cubic perovskite BaMoO3; TM; density of states within about 0.4 eV of the Fermi level 0.419 states/eV per atom
Pd12Ag3Cu (space group P4/mmm), neutral Pd vacancy (site 2 of 5), 32-atom cell; N12; density of states within about 0.4 eV of the Fermi level 1.002 states/eV per atom
Co1 In1 Sb1 (space group F-43m), Ni_Co defect, site fraction 1/8; GAM; density of states within about 0.4 eV of the Fermi level 0.678 states/eV per atom
iridium oxide (space group Pa-3), Co_Ir defect, site fraction 1/16; r2SCAN; density of states within about 0.4 eV of the Fermi level 0.601 states/eV per atom